Simulation summary

DD-r2SCAN predicts that interstitial Co in monoclinic HfO2 (P21/c) (net spin 2 μB at charge +1 and 1 μB at charge 0, in a metastable form at charge 0) has a generalised configuration coordinate offset ΔQ between the +1 and 0 charge states of 4.26 amu^½ Å and a max. atomic displacement, +1/0 of 0.39 angstrom.
DD-r2SCAN predicts that a germanium–vacancy defect pair (Ge_Si–V_N) in beta-Si3N4 (nitrogen site having 3 silicon neighbours, mean distance 1.74 Å, excess of spin-up over spin-down worth 1 μB at charge -2 and 0 μB at charge -3, charge -3 relaxed to a metastable form) has a generalised configuration coordinate offset ΔQ between the -2 and -3 charge states of 2.41 amu^½ Å and a max. atomic displacement, -2/-3 of 0.23 angstrom.